Calculated properties

With PBE+D3(BJ), we obtain for a two-dimensional crystal of HfTiN2Cl2 in P21/m, monoclinic (2-layer) a cleavage energy Ecl of 0.26 J/m^2.

With PBEsol, we obtain for a (11-20) slab of GaAlNAs in P3m1, trigonal (t_film = 7.0 Å) an electron affinity of 3.99 eV.

Calculations on the neutral V_Nb defect in bcc Nb (32 atoms per supercell) with PBE yield an average outward breathing displacement of the defect's nearest neighbours of -0.143 Å and a largest atomic shift in the host crystal of 0.143 Å.

With vdW-DF-cx, we obtain for a two-dimensional crystal of Cu2WS4 in P-42m, tetragonal (4-layer) an electron affinity of 4.38 eV.

With PBEsol, we obtain for the neutral V_Sc defect in Sc2InN3 in I4/mmm, tetragonal (30 atoms per supercell) (remark: doubtful: the moment doesn't fit the electron count, so bands are partly filled on this k-mesh) a M_tot per cell of 1.683 Bohr magnetons and a maximum local spin moment of 0.175 Bohr magnetons.

Calculations on a (11-20) slab of Co2AsI in P-6m2, hexagonal (t_film = 7.2 Å) with PBEsol yield a mean nearest-neighbour distance of 2.367 Å, a separation of the film's two opposite outermost atomic planes of 6.113 Å and a shortest interatomic distance of 2.257 Å.

Calculations on a (11-20) slab of RbLi2H3 in P-3m1, trigonal (t_film = 6.7 Å) with PBE (remark: doubtful: the cells may differ in a second way, such as a distortion that only some of them made, so their differences needn't come from the stated change) yield a VBM depth below vacuum of 3.43 eV.

Calculations on the N_O defect (3-fold site) in HT-clinoenstatite MgSiO3 (dopant: N, 8.33%) with HSE06@PBE yield a calculated HOMO-LUMO gap of 2.975 eV, a M_tot per cell of 1 Bohr magnetons and a maximum local spin moment of 0.284 Bohr magnetons.

Calculations on a neutral C vacancy (site 1 of 3) in a sheet of Pb3Si2C3 (32-atom cell) with PBEsol (remark: doubtful) yield a DOS within ~0.4 eV of EF of 0.267 states/eV per atom.

Calculations on the neutral Al_N defect in inverse perovskite Sc3AlN (40 atoms per supercell, pure elements as reference) with MACE-MPA-0 (machine-learned potential) yield an E_form of 9.33 eV.

Calculations on a two-dimensional crystal of Pd3P2S8 in P-3m1, trigonal (2-layer) with vdW-DF yield an electron affinity of 4.59 eV.

Calculations on HfTi2SiO8 in C222, orthorhombic with HSE06 yield a calculated energy band gap of 3.76 eV.

With PBE, we obtain for Cu substituting for Ag in chalcopyrite AgAlS2 in I-42d (1 in 8) (remark: doubtful: it includes the strain energy of another functional's geometry) a ΔE_sub of 0.03 eV.

Calculations on the neutral V_Sr defect in SrMg2 in P63/mmc, hexagonal (36 atoms per supercell) with r²SCAN yield a DOS within ~0.4 eV of EF of 0.657 states/eV per atom.

With PBEsol, we obtain for a (001) slab of FeSi-type RhSn (t_film = 10.3 Å) a DOS within ~0.2 eV of EF of 0.538 states/eV per atom.

With vdW-DF-C09, we obtain for In3As2Sb in Cm a formation enthalpy of -0.13 eV/atom.